Computed values

[PBE0-D3(BJ)//ωB97X-D3(BJ)] gaseous HfF4, name: hafnium tetrafluoride (remark: not checked against measurements): IP_vert = 14.44 eV, adiabatic ionization energy = 13.87 eV, electron affinity (adiabatic) = 0.41 eV, anion vertical detachment energy = 2.17 eV
[r2SCAN with semicore states] amorphous InGaZnO4 of low density (5.24 g/cm³), Ga atom (bonded to 4 O at 1.79 to 1.89 Å), defect-free, quenched sample 4 (remark: such values missed their lab check; a learned potential made the glass): ⁷¹Ga quadrupole coupling constant (C_Q) = 16.9 MHz
[DFT (r2SCAN)] a-InGaZnO (In:Ga:Zn = 2:1:1), Zn atom (bonded to 4 O; 3.65 Å from the defect) at an O vacancy holding two H (charge 0; as two H on metals; the missing O was bonded to 1 In, 1 Ga and 1 Zn; nearest metals Zn at 1.5 Å, Ga at 2.0 Å, In at 2.2 Å, Ga at 2.8 Å and Zn at 3.7 Å) (remark: not checked against measurements; a learned potential made the glass; with the core hole its sign may differ): initial-state chemical shift of the Zn 1s binding energy from its mean in the defect-free film = 0.47 eV, defect-induced initial-state shift in the Zn 1s binding energy of the same atom = 0.40 eV
[ωB97X-D3(BJ)] gaseous ZnMe2(OMe2), name: (dimethyl ether)dimethylzinc: Zn Hirshfeld charge = 0.43 e, stockholder (Hirshfeld) charge on each methyl ligand = -0.28 e, Hirshfeld charge on the dimethyl ether ligand = 0.12 e
[ωB97M(2)//PBE0-D3(BJ)] the gas-phase reaction MoOBr4 + SiH4 → Mo(O)HBr3 + SiH3Br (remark: not checked against measurements): apparent enthalpy barrier of the single step at 298 K, relative to infinitely separated reactants = 82.0 kJ/mol
[transition-state theory on rev-vdW-DF2//r2SCAN+rVV10] clean (0001) facet of Ru, reaction [C2H3O2]* + HfCl4 → Cl* + [C2H3O2]HfCl3* at a full inhibitor layer of acetic acid (bound by AcOH → C2H3O2* + ½ H2; 7.6 per nm²), surface cell area 1.57 nm², p = 10 Pa (remark: not checked against measurements; a chelated product may be lower; a product has no bond to the surface, and might desorb; with estimated vibrations): log10(k_−1/s⁻¹) for the reverse step at 250 °C = -7.1
[rev-vdW-DF2//r2SCAN+rVV10] bare Mo(110), tricarbonyl(trimethylenemethane)ruthenium adsorbed on a full inhibitor layer of acetylacetone (enol) (bound by Hacac → C5H7O2* + ½ H2; 3.3 per nm²), less one molecule per cell,, 1.54 nm² cell (remark: not checked against measurements; it binds more strongly between the inhibitors): adsorption energy of the intact molecule, negative when bound = -0.40 eV
[rev-vdW-DF2] F adatom on Si-terminated NbSi₂(101̄2) (remark: this method missed its lab check on binding energies): adsorption Gibbs free energy ΔG_ads(T, p) at T = 200 °C and p = 10 Pa, harmonic approximation = -4.12 eV, adsorption Gibbs free energy ΔG_ads(T, p) at T = 300 °C and p = 10 Pa, harmonic approximation = -3.91 eV, adsorption Gibbs free energy ΔG_ads(T, p) at T = 400 °C and p = 10 Pa, harmonic approximation = -3.70 eV
[LAK on r2SCAN geometries] a-InGaZnO (In:Ga:Zn = 1:3:2), O atom (of a hydroxyl; neighbours Ga at 1.91 Å (which has 4 O), Zn at 2.02 Å (4 O), In at 2.53 Å (5 O); H at 0.975 Å; 0.98 Å from the defect) at interstitial H (charge +1; as a hydroxyl; nearest metals Ga at 2.4 Å, Zn at 2.5 Å, Ga at 2.9 Å, In at 3.0 Å and In at 3.0 Å) (remark: such values missed their lab check; a learned potential made the glass; the sign means little, as η is near 1): ¹⁷O C_Q = -6.12 MHz, η_Q = 0.96
[a collision-limit estimate on ωB97M(2)//PBE0-D3(BJ)] gas-phase reaction Hf(NMe2)3(OPh) → Hf(NMe2)3 + OPh (remark: not checked against measurements): log₁₀ of the upper-bound high-pressure-limit rate coefficient in s⁻¹ at 200 °C = -31.1, log₁₀ of the upper-bound high-pressure-limit rate coefficient in s⁻¹ at 300 °C = -22.3, log₁₀ of the upper-bound high-pressure-limit rate coefficient in s⁻¹ at 400 °C = -16.1
[r2SCAN-D4//ωB97X-D3(BJ)] gas-phase DEA reaction TaBr₄ + e⁻ → TaBr₃ + Br⁻ (remark: not checked against measurements; a ground state's spin is unsure): thermodynamic threshold energy at 0 K = 0.59 eV
[RPBE//r2SCAN+rVV10] hydroxylated bixbyite Y2O3(111), with 3.1 bridging OH per nm², after adsorbing 0.5 HF per nm², removal of one surface atom as H2O(g), 1.94 nm² cell (remark: not checked against measurements; an upper bound): removal energy at the easiest site found, with any ligands taken from the surface = 1.62 eV